First-principles data

Compound	Case	Method	Remark	Quadrupole coupling C_Q of ¹¹⁵In [MHz]
a-InGaZnO₄ (cooling rate 270 K/ps)	In atom (bonded to 6 O; 3.47 Å from the defect) at interstitial H (charge +1; as a hydroxyl; nearest metals Ga at 2.3 Å, Zn at 2.5 Å, Zn at 2.7 Å, In at 2.8 Å and In at 3.5 Å)	LAK on r²SCAN geometries	such values missed their lab check, which had only other elements; a learned potential made the glass; includes a lasting rearrangement of the glass	200